{"formula": "InGaS2", "case": "two-dimensional crystal, in-plane strain: +0.5%, biaxial", "xc": "r2SCAN", "remark": "doubtful", "E_vac − E_CBM [eV]": 4.5}
{"formula": "As2SeS2", "case": "two-dimensional crystal", "xc": "MS2", "E_vac − E_CBM [eV]": 3.6}
{"formula": "Bi2SeTe2", "case": "two-dimensional crystal", "xc": "revPBE", "E_vac − E_CBM [eV]": 4.6}
{"formula": "MoSTe", "case": "sheet, -1% uniaxial strain along a shortest lattice vector", "xc": "HSE06@PBE", "remark": "doubtful", "E_vac − E_CBM [eV]": 4.5}
{"formula": "CdTiCl6", "case": "sheet, +1.6% biaxial strain in its plane", "xc": "PBEsol", "E_vac − E_CBM [eV]": 5.8}
{"formula": "Ga4TeSe2S", "case": "sheet", "xc": "HSE06@PBE", "remark": "doubtful", "E_vac − E_CBM [eV]": 3.5}
{"formula": "germanium selenide", "case": "two-dimensional crystal", "xc": "HSE06", "E_vac − E_CBM [eV]": 3.3}
{"formula": "gallium telluride", "case": "two-dimensional crystal", "xc": "HSE06@PBE", "E_vac − E_CBM [eV]": 3.5}
{"formula": "WMoTe4", "case": "sheet", "xc": "r2SCAN+rVV10", "E_vac − E_CBM [eV]": 3.8}
{"formula": "Ge2SeTe", "case": "two-dimensional crystal, uniaxial strain of +2% in the sheet plane, transverse to the shortest primitive vector", "xc": "LDA", "E_vac − E_CBM [eV]": 3.8}
{"formula": "bismuth tellurochloride", "case": "two-dimensional crystal, uniaxially strained by +0.8% along a shortest lattice vector", "xc": "PBE", "remark": "doubtful", "E_vac − E_CBM [eV]": 4.0}
{"formula": "vanadium disulfide", "case": "two-dimensional crystal", "xc": "r2SCAN", "E_vac − E_CBM [eV]": 5.8}
{"formula": "ZrSSe", "case": "two-dimensional crystal", "xc": "PBE", "E_vac − E_CBM [eV]": 5.3}
{"formula": "MgMnBr4", "case": "two-dimensional crystal", "xc": "LDA", "E_vac − E_CBM [eV]": 4.7}
{"formula": "PbHgSe2", "case": "two-dimensional crystal, in-plane strain: +0.75%, biaxial", "xc": "r2SCAN", "remark": "doubtful", "E_vac − E_CBM [eV]": 5.7}
{"formula": "WMoS2Te2", "case": "two-dimensional crystal, in-plane strain: +1.2%, biaxial", "xc": "HSE06@PBE", "E_vac − E_CBM [eV]": 3.7}
{"formula": "CaCl2", "case": "sheet", "xc": "LDA", "E_vac − E_CBM [eV]": 2.7}
{"formula": "Bi2Sb4Te9", "case": "two-dimensional crystal, in-plane strain: +2%, biaxial", "xc": "rSCAN", "E_vac − E_CBM [eV]": 4.7}
{"formula": "SnGeSe2", "case": "two-dimensional crystal", "xc": "r2SCAN", "remark": "doubtful", "E_vac − E_CBM [eV]": 3.6}
{"formula": "CuAlTe2", "case": "sheet", "xc": "PW91", "E_vac − E_CBM [eV]": 3.6}
{"formula": "In2TeSe", "case": "sheet", "xc": "LDA", "remark": "doubtful", "E_vac − E_CBM [eV]": 4.3}
{"formula": "platinum ditelluride", "case": "two-dimensional crystal, in-plane strain: +4%, biaxial", "xc": "optB88-vdW", "E_vac − E_CBM [eV]": 4.3}
{"formula": "P", "case": "sheet", "xc": "PBEsol", "E_vac − E_CBM [eV]": 4.2}
{"formula": "Ge2SSe", "case": "two-dimensional crystal, in-plane strain: +1.2%, biaxial", "xc": "LDA", "E_vac − E_CBM [eV]": 3.5}
{"formula": "CdPSe3", "case": "two-dimensional crystal, in-plane strain: +4%, biaxial", "xc": "HSE06@PBE", "E_vac − E_CBM [eV]": 4.4}
{"formula": "molybdenum diselenide", "case": "two-dimensional crystal, in-plane strain: -1%, biaxial", "xc": "PBEsol", "E_vac − E_CBM [eV]": 3.8}
{"formula": "HfTiSe4", "case": "sheet, on the lattice of HfZrSe4", "xc": "PBEsol", "E_vac − E_CBM [eV]": 5.4}
{"formula": "ScGeBiSe4", "case": "sheet", "xc": "HSE06", "remark": "doubtful", "E_vac − E_CBM [eV]": 5.1}
{"formula": "Mg2SnSe6S", "case": "two-dimensional crystal", "xc": "HSE06@PBE", "remark": "doubtful", "E_vac − E_CBM [eV]": 4.3}
{"formula": "TiSTe", "case": "two-dimensional crystal, constrained to the HfSTe lattice", "xc": "r2SCAN+D3(BJ)-ATM", "remark": "doubtful", "E_vac − E_CBM [eV]": 4.9}
{"formula": "BiSbSeTe2", "case": "two-dimensional crystal", "xc": "LDA", "remark": "doubtful", "E_vac − E_CBM [eV]": 4.4}
{"formula": "antimony telluride", "case": "two-dimensional crystal", "xc": "BLYP", "E_vac − E_CBM [eV]": 4.4}